{"formula": "LaZrTaO₆", "sg": "P-31c", "xc": "r2SCAN+D3(BJ)-ATM", "cell volume per atom [Å^3/atom]": 14.3}
{"formula": "Zr₂VSi₂", "sg": "P4/mbm", "xc": "SevenNet-0 (machine-learned potential)", "cell volume per atom [Å^3/atom]": 17.2}
{"formula": "ordered GaAs₀.₅Sb₀.₅", "sg": "Cm", "case": "+1.5% [100] uniaxial strain", "xc": "DFT (LDA)", "cell volume per atom [Å^3/atom]": 25.1}
{"formula": "TaW₄Ti", "sg": "Cmm2", "xc": "MACE-MPA-0 (machine-learned potential)", "cell volume per atom [Å^3/atom]": 16.5}